DFT results

Q: What does DFT-PBEsol give for a neutral K monovacancy (6-fold site) in K2SnSe3 [P-1] (36-atom host supercell) (remark: doubtful: the moment doesn't fit the electron count, so bands are partly filled on this k-mesh)?
A: The total magnetization of the cell is 0.751 Bohr magnetons and the largest local magnetic moment (spin contribution) is 0.118 Bohr magnetons.

Task: estimate the r2SCAN+rVV10 result for Be replacing Si in zircon-type ZrSiO4 (doped with 25% beryllium).
Answer: total magnetization of the cell 2 Bohr magnetons and largest local magnetic moment (spin contribution) 0.352 Bohr magnetons

Q: What does DFT-r2SCAN give for Ge replacing B in GaAlBN3 [P21] (1 out of 6)?
A: The total magnetization of the cell is 1 Bohr magnetons and the largest local magnetic moment (spin contribution) is 0.144 Bohr magnetons.

Q: What does DFT-r2SCAN give for Ni substituting for Au in Mg2Pd9Au [P4/mmm] (1 in 4) (remark: doubtful)?
A: The total magnetization of the cell is 3.188 Bohr magnetons.

Task: estimate the r2SCAN+D3(BJ) result for a neutral C monovacancy (site 2 of 2) in germanium carbide [P2/m] (32-atom host supercell) (remark: doubtful).
Answer: total magnetization of the cell 0.074 Bohr magnetons

Q: What does DFT-r2SCAN give for AlFe9Si6 [P1] (middle dopant pair) (remark: doubtful: the cells may differ in a second way, such as a distortion that only some of them made, so their differences needn't come from the stated change)?
A: The total magnetization of the cell is 29.96 Bohr magnetons.

Task: estimate the vdW-DF-C09 result for Hg replacing Li in LiLuC2O6 [R-3] (1 out of 4).
Answer: total magnetization of the cell 1 Bohr magnetons and largest local magnetic moment (spin contribution) 0.488 Bohr magnetons

Q: What does AK13 give for Re replacing Ta in TaNbO5 [Cc] (1 out of 4)?
A: The total magnetization of the cell is 2 Bohr magnetons.

Q: What does DFT-PBEsol give for Nb substituting for Sn in BaHgSnS4 [Ama2] (1 in 4) (remark: doubtful: the moment doesn't fit the electron count, so bands are partly filled on this k-mesh)?
A: The total magnetization of the cell is 0.646 Bohr magnetons and the largest local magnetic moment (spin contribution) is 0.226 Bohr magnetons.

Q: What does vdW-DF-C09 give for Ru replacing Cu in chalcopyrite CuBS2 (1 out of 10)?
A: The total magnetization of the cell is 1 Bohr magnetons and the largest local magnetic moment (spin contribution) is 0.615 Bohr magnetons.

Q: What does N12 give for Mn replacing Cr in CrHfCN [Cm] (1 out of 8) (remark: doubtful)?
A: The total magnetization of the cell is 0.414 Bohr magnetons and the largest local magnetic moment (spin contribution) is 2.130 Bohr magnetons.

Q: What does r2SCAN+D3(BJ) give for Br replacing S (site 3 of 5) in Zr2Sn3S5Se5 [P3m1] (1 out of 15) (remark: doubtful: the moment doesn't fit the electron count, so bands are partly filled on this k-mesh)?
A: The total magnetization of the cell is 0.612 Bohr magnetons and the largest local magnetic moment (spin contribution) is 0.112 Bohr magnetons.

Q: What does DFT-PBEsol give for a neutral C interstitial in CrFeIr2 [Pmm2] (32-atom host supercell) (remark: doubtful)?
A: The total magnetization of the cell is 0.083 Bohr magnetons and the largest local magnetic moment (spin contribution) is 1.098 Bohr magnetons.

Q: What does DFT-PBEsol give for Sn replacing As in CoAsO4 [Imma] (1 out of 4) (remark: doubtful: it relaxed to a cell whose proportions differ from the given one's by over 8%)?
A: The total magnetization of the cell is 1 Bohr magnetons and the largest local magnetic moment (spin contribution) is 0.202 Bohr magnetons.

Task: estimate the DFT-r2SCAN result for a neutral Si monovacancy in calcium silicon nitride [I-42d] (64-atom host supercell).
Answer: total magnetization of the cell 4 Bohr magnetons and largest local magnetic moment (spin contribution) 0.585 Bohr magnetons

Task: estimate the mTASK result for vanadium replacing Ge in tetragonal germanium oxide (1 out of 8).
Answer: total magnetization of the cell 1 Bohr magnetons and largest local magnetic moment (spin contribution) 1.122 Bohr magnetons

Task: estimate the rVV10 result for P replacing O (site 2 of 3) in GeS2O8 [C2/m] (1 out of 24).
Answer: total magnetization of the cell 1 Bohr magnetons and largest local magnetic moment (spin contribution) 0.327 Bohr magnetons

Q: What does DFT-r2SCAN give for a neutral Cs monovacancy in ordered Cs0.5Rb0.5S [Imm2] (32-atom host supercell)?
A: The total magnetization of the cell is 0.964 Bohr magnetons and the largest local magnetic moment (spin contribution) is 0.080 Bohr magnetons.

Q: What does r2SCAN+D3(BJ) give for neutral interstitial Zr in ZrSnS3Se [Pmn21] (24-atom host supercell) (remark: doubtful)?
A: The total magnetization of the cell is 0.444 Bohr magnetons and the largest local magnetic moment (spin contribution) is 0.062 Bohr magnetons.

Task: estimate the PBEsol+SOC result for Sn replacing Mn in MnNiF6 [R-3] (1 out of 4).
Answer: total magnetization of the cell 16.99 Bohr magnetons, largest local magnetic moment (spin contribution) 2.783 Bohr magnetons and highest atom-resolved orbital moment mL in absolute value 0.165 Bohr magnetons

Q: What does PBEsol+SOC give for a neutral Na interstitial in NaY3SiS7 [P63] (24-atom cell) (remark: doubtful: the moment doesn't fit the electron count, so bands are partly filled on this k-mesh)?
A: The total magnetization of the cell is 0.625 Bohr magnetons, the largest local magnetic moment (spin contribution) is 0.197 Bohr magnetons and the highest atom-resolved orbital moment mL in absolute value is 0.005 Bohr magnetons.

Q: What does r2SCAN+D3(BJ) give for P replacing O (site 4 of 4) in CaCuW2O8 [P-1] (1 out of 32)?
A: The total magnetization of the cell is 3 Bohr magnetons and the largest local magnetic moment (spin contribution) is 0.684 Bohr magnetons.

Task: estimate the rVV10 result for a neutral Nb-on-Te antisite (4-fold site) in NbCoTe2 [P3m1] (36-atom cell).
Answer: total magnetization of the cell 1 Bohr magnetons and largest local magnetic moment (spin contribution) 0.408 Bohr magnetons

Q: What does DFT-r2SCAN give for a neutral Ti monovacancy in TiMnIrGe [F-43m] (32-atom host supercell) (remark: doubtful: the moment doesn't fit the electron count, so bands are partly filled on this k-mesh)?
A: The total magnetization of the cell is 4.222 Bohr magnetons and the largest local magnetic moment (spin contribution) is 1.840 Bohr magnetons.

Task: estimate the r2SCAN+D4 result for neutral interstitial N in Ga4NPAs2 [P-4m2] (32-atom host supercell).
Answer: total magnetization of the cell 1 Bohr magnetons and largest local magnetic moment (spin contribution) 0.233 Bohr magnetons

Task: estimate the DFT-r2SCAN result for a neutral Ga monovacancy in GaAl4BN6 [P3] (72-atom host supercell).
Answer: total magnetization of the cell 3 Bohr magnetons and largest local magnetic moment (spin contribution) 0.493 Bohr magnetons

Q: What does DFT-PBEsol give for a neutral P monovacancy (site 3 of 3) in InAl3P3As [Pmm2] (64-atom host supercell)?
A: The total magnetization of the cell is 1 Bohr magnetons and the largest local magnetic moment (spin contribution) is 0.056 Bohr magnetons.

Task: estimate the DFT-r2SCAN result for Zn replacing Cu in CaCu2O4 [Pmna] (1 out of 8).
Answer: total magnetization of the cell 1 Bohr magnetons and largest local magnetic moment (spin contribution) 0.212 Bohr magnetons

Q: What does DFT-r2SCAN give for Cs replacing Rb in Rb2NiF5 [P4/mmm] (1 out of 8)?
A: The total magnetization of the cell is 4 Bohr magnetons and the largest local magnetic moment (spin contribution) is 0.912 Bohr magnetons.

Task: estimate the AM05 result for Nb replacing vanadium in MgVO3 [Cmcm] (1 out of 8).
Answer: total magnetization of the cell 8 Bohr magnetons and largest local magnetic moment (spin contribution) 1.069 Bohr magnetons

Q: What does DFT-PBEsol give for a neutral In monovacancy (site 3 of 3) in In3Al2P4Sb [Cm] (30-atom host supercell) (remark: doubtful)?
A: The total magnetization of the cell is 0.249 Bohr magnetons and the largest local magnetic moment (spin contribution) is 0.055 Bohr magnetons.

Q: What does SOGGA give for neutral antisite Sc on the Mo sublattice in Sc2MoO6 [P42/mnm] (36-atom host supercell) (remark: doubtful: the moment doesn't fit the electron count, so bands are partly filled on this k-mesh)?
A: The total magnetization of the cell is 2.184 Bohr magnetons and the largest local magnetic moment (spin contribution) is 0.349 Bohr magnetons.